Computed values

2H-WS₂, Gd-for-W substitution (Gd_{W}), 1 in every 8 substituted by SevenNet-l3i5+D3(BJ) (machine-learned potential) → substitution energy -0.06 eV